## Sn3SiO8 [R-3], +2.4% biaxial strain in the (0001) plane
vdW-DF2 results
electron effective mass: 0.14 mₑ

## Ir2Ni2SiGe3 [Pm], at 12 GPa
TPSS results
theoretical E_gap: 0.00 eV

## Li2MnO2F [Cc], -2% biaxial strain in the (001) plane
r2SCAN results
theoretical E_gap: 0.44 eV

## MoS2, atomically thin sheet, +3% uniaxial strain along a shortest lattice vector
REBO (force field) results
lowest Γ-point phonon frequency excluding acoustic modes (imaginary reported as negative): 280.3 1/cm